DFT results

r2SCAN+rVV10 predicts that Bi3Te2S (P-3m1) has a band centre from the Fermi level (filled shells, Te 5p) of -3.14 eV, an electrons per atom (filled shells, S 3p) of 4.6 and a band centre from the Fermi level (filled shells, S 3p) of -3.34 eV.